HSE06 on r2SCAN+rVV10 geometries run on t-Hf0.5Zr0.5O2 (001) slab in vacuum (P42/nmc, 6 cation layers), indexed on a 3.6 × 3.6 × 5.2 Å cell, Hf and Zr in alternate planes, with 2 × (O replaced by NH) on each face per 26 Å² cell (remark: not checked against measurements; it may have no barrier to the lower form; sensitive to the arrangement of H; only metastable; the k-mesh can miss a band edge) finished: mean IE of the two faces = 5.01 eV, mean electron affinity of the two faces = 1.36 eV, calculated band gap (counting any surface states) = 3.6 eV
one-shot HSE06 on r2SCAN+rVV10 orbitals and geometries run on free-standing (101) slab of polar orthorhombic (Pca21) ZrO2 with 7 cation layers, polar axis c, bare (remark: not checked against measurements; it may have no barrier to the lower form; only metastable; the k-mesh can miss a band edge) finished: ionization potential (IP) on the positive-polarization side = 5.89 eV, IP (P⁻ surface) = 7.32 eV, EA (positive polar face) = 1.89 eV, electron affinity of the negative polar surface = 3.31 eV, calculated band gap (counting any surface states) = 4.0 eV
one-shot HSE06 on r2SCAN+rVV10 orbitals and geometries run on freestanding HfO2 membrane with (211) faces and 5 cation layers, derived from the antipolar orthorhombic Pbca polymorph, indexed on a 10.0 × 5.2 × 5.0 Å cell, at +3% biaxial strain, bare (remark: not checked against measurements; the k-mesh can miss a band edge) finished: depth of the valence band maximum below the higher of the two surface vacuum levels = 7.72 eV, ionization energy of the surface with the lower vacuum level = 7.01 eV, electron affinity referenced to the higher of the slab's two vacuum levels = 2.55 eV, lower-vacuum-level-side electron affinity = 1.84 eV, calculated band gap (counting any surface states) = 5.2 eV
one-shot HSE06 on r2SCAN+rVV10 orbitals and geometries run on free-standing slab model of the anatase (I41/amd) TiO2 (110) surface containing 18 cation layers, bare (remark: not checked against measurements; the k-mesh can miss a band edge) finished: mean IE of the two faces = 7.96 eV
one-shot HSE06 on r2SCAN+rVV10 orbitals and geometries run on unsupported 6-cation-layer slab model of the rutile (P42/mnm) SnO2 (101) surface, with 1 NH3 taken up on each face per 27 Å² cell (remark: this method missed its lab check; sensitive to the arrangement of H; the k-mesh can miss a band edge) finished: mean bulk-based ionization potential (IP) of the top and bottom surfaces = 6.19 eV
one-shot HSE06 on r2SCAN+rVV10 orbitals and geometries run on unsupported 10-cation-layer slab model of the rutile (P42/mnm) GeO2 (001) surface, bare (remark: this method missed its lab check; the k-mesh can miss a band edge) finished: mean bulk-based ionization potential (IP) of the top and bottom surfaces = 8.02 eV
r2SCAN+rVV10 run on a free-standing (0001) film of 6 cation layers cut from wurtzite (P63mc) GaN, 2×2 cell, with 3 × (OH⁻ added on the positive face and H⁺ added on the negative face) per 35 Å² cell (remark: not checked against measurements; sensitive to the arrangement of H; the k-mesh can miss a band edge) finished: ionization potential (IP) on the positive-polarization side = 6.92 eV, IP (P⁻ surface) = 4.22 eV, EA (positive polar face) = 4.63 eV, electron affinity of the negative polar surface = 1.93 eV, calculated band gap (counting any surface states) = 2.3 eV
r2SCAN+rVV10 run on isolated slab of 6 cation layers cleaved from bulk α-Al2O3 (corundum, R-3c) along the (10-10) plane, indexed on a 4.8 × 4.8 × 13.0 Å cell, bare (remark: not checked against measurements; the k-mesh can miss a band edge) finished: mean IE of the two faces = 6.89 eV, mean electron affinity of the two faces = 2.91 eV, calculated band gap (counting any surface states) = 4.0 eV